## Ra2Eu(BO3)2 (C2/m)
HSE results
calculated smallest valence-to-conduction band separation at the same k-point: 1.73 eV

## monoclinic C<sub>6</sub>H<sub>7</sub>ClN<sub>2</sub>O<sub>3</sub> (P2<sub>1</sub>/c)
HSE results
calculated smallest valence-to-conduction band separation at the same k-point: 3.17 eV
calculated E<sub>g</sub> (with SOC): 3.12 eV

## orthorhombic Ca<sub>2</sub>ZnWN<sub>4</sub> (Pmn2<sub>1</sub>)
HSE results
calculated smallest valence-to-conduction band separation at the same k-point: 3.51 eV
calculated E<sub>g</sub> (with SOC): 3.38 eV
calculated smallest direct gap including spin–orbit coupling (SOC): 3.50 eV

## monoclinic C<sub>6</sub>H<sub>5</sub>IO (P2<sub>1</sub>/c)
HSE results
calculated smallest valence-to-conduction band separation at the same k-point: 3.56 eV
calculated E<sub>g</sub> (with SOC): 3.23 eV
calculated smallest direct gap including spin–orbit coupling (SOC): 3.53 eV

## monoclinic Rb<sub>2</sub>Ga<sub>2</sub>Te<sub>3</sub> (C2/m)
r2SCAN+rVV10 results
calculated smallest valence-to-conduction band separation at the same k-point: 1.38 eV
calculated E<sub>g</sub> (with SOC): 1.29 eV

## monoclinic Fe<sub>2</sub>Nb<sub>2</sub>O<sub>7</sub> (C2/m)
HSE results
calculated smallest valence-to-conduction band separation at the same k-point: 2.44 eV

## monoclinic Bi<sub>2</sub>CoTiO<sub>6</sub> (P2<sub>1</sub>/c)
HSE results
calculated smallest valence-to-conduction band separation at the same k-point: 3.17 eV
calculated E<sub>g</sub> (with SOC): 2.82 eV

## pyrite-type magnesium ditelluride (Pa-3)
HSE results
calculated smallest valence-to-conduction band separation at the same k-point: 1.84 eV
calculated E<sub>g</sub> (with SOC): 1.73 eV
calculated smallest direct gap including spin–orbit coupling (SOC): 1.73 eV

## triclinic C<sub>30</sub>H<sub>30</sub>N<sub>2</sub>O<sub>16</sub>Y<sub>2</sub> (P-1)
HSE results
calculated smallest valence-to-conduction band separation at the same k-point: 4.39 eV
calculated E<sub>g</sub> (with SOC): 4.39 eV

## monoclinic Rb<sub>3</sub>LaTm<sub>2</sub>S<sub>6</sub> (C2/m)
HSE results
remark: 4f levels left out
calculated smallest valence-to-conduction band separation at the same k-point: 3.65 eV

## monoclinic C<sub>6</sub>H<sub>15</sub>Cl<sub>3</sub>N<sub>3</sub>Sc (P2<sub>1</sub>/m)
HSE results
calculated smallest valence-to-conduction band separation at the same k-point: 6.08 eV
calculated E<sub>g</sub> (with SOC): 6.01 eV

## cubic Cs<sub>2</sub>NaEuBr<sub>6</sub> (Fm-3m)
HSE results
calculated smallest valence-to-conduction band separation at the same k-point: 1.62 eV

## SrAg2O2 (I41/amd)
HSE results
calculated smallest valence-to-conduction band separation at the same k-point: 2.66 eV
calculated E<sub>g</sub> (with SOC): 2.64 eV

## Li4RhZrO6 (C2)
HSE results
calculated smallest valence-to-conduction band separation at the same k-point: 1.80 eV

## trigonal NaBaScCl<sub>6</sub> (P-31c)
r2SCAN+rVV10 results
calculated smallest valence-to-conduction band separation at the same k-point: 4.58 eV

## hexagonal CaCuSb (P6<sub>3</sub>/mmc)
HSE results
calculated smallest valence-to-conduction band separation at the same k-point: 1.19 eV
calculated E<sub>g</sub> (with SOC): 0.10 eV
calculated smallest direct gap including spin–orbit coupling (SOC): 1.00 eV